{"compound": "Th4As3S", "space_group": "P2/c, no. 13", "method": "r2SCAN", "volume [Å³ per atom]": 26.2}
{"compound": "Zr6O", "space_group": "P-31m, no. 162", "system": "(10-10) facet", "method": "r2SCAN", "surface energy [J/m²]": 1.84}